DFT results

With HSE06, we obtain for Mg$_{3}$Sc$_{2}$GeS$_{4}$ (C2/m, monoclinic) a computed band-gap energy of 0.75 eV.

Calculations on ScOF (C2/m, monoclinic) with r²SCAN+rVV10 yield a formation enthalpy of -4.01 eV atom⁻¹.

Calculations on LaLu(BO3)2 (R-3) with r2SCAN yield a formation enthalpy of -3.31 eV atom⁻¹.

Calculations on ThPd$_{3}$Au$_{4}$ (P4mm, tetragonal) with r2SCAN yield a shear modulus μ of 25 GPa and a Young's modulus (Y) of 70 GPa.

Calculations on PdO2 (C2/m) with r²SCAN+rVV10 yield a mean atomic volume of 11.0 Å^3/atom.

Calculations on the CaMnPt$_{6}$Al$_{2}$(001) surface (I4/mmm, tetragonal) with r2SCAN yield a WF of 2.43 eV.

Calculations on LaAsP$_{4}$ (P2$_{1}$/m, monoclinic) with r2SCAN yield a ρ of 4.05 g cm⁻³, an energy above the lowest-energy combination of other phases of 4 meV/atom and a crystal binding energy relative to isolated atoms of 4.07 eV atom⁻¹.

Calculations on the Mn$_{3}$CoAs$_{4}$(10$\bar{1}$1) surface (P$\bar{3}$m1, trigonal) with r2SCAN yield a WF of 4.81 eV.